Computed values

[DFT (PBEsol)] (100)-oriented InAl4As3Sb2 surface (space group C2), 18.8 Å thick film: calculated band gap = 0.70 eV
[r2SCAN+D3(BJ)] Cs3NaTe4 (space group Immm): calculated band gap = 0.51 eV